Calculated properties

We ran SevenNet-l3i5 (machine-learned potential) on Zn2SnSiO6 in R3 and found that its bulk elastic modulus is 197 GPa.
When Zn3SnHg2S6 in P1 is calculated with AM05, the computed E_gap is 0.81 eV.
We ran SevenNet-l3i5 (machine-learned potential) on Ni2Pd2In5Bi in P3m1 (remark: without LO-TO splitting) and found that its ω_max(Γ) is 171 cm^-1.
When HgGa2O2Se2 in P1 is calculated with DFT (r2SCAN), the formation energy per atom is -1.01 eV/atom.